Computed values

| compound | theory | remark | refractive index at 1550 nm |
|---|---|---|---|
| amorphous Ge14Te73Se13 | r2SCAN with HSE06's shift | a learned potential made the glass | 4.349 |